Bi3SbGa2Te9 (Cm, monoclinic), atomically thin sheet, 1 layer; MS1 (remark: doubtful); conduction band minimum below the vacuum level 4.58 eV
Al2Pt3Sc (P63/mmc, hexagonal); GGA-PBEsol; average volume per atom 15.7 Å^3/atom
Ti2NbSi3C6 (P3m1, trigonal), neutral antisite niobium on the silicon sublattice (site 1 of 3), 48-atom cell; r2SCAN+SOC; electronic DOS in a window of about ±0.4 eV centered on the Fermi energy 0.282 states/eV per atom
In3Cu3Ni4 (P-3m1, trigonal), copper-site zinc (6-fold site), 1 in 9; r2SCAN-L; electronic DOS in a window of about ±0.4 eV centered on the Fermi energy 0.579 states/eV per atom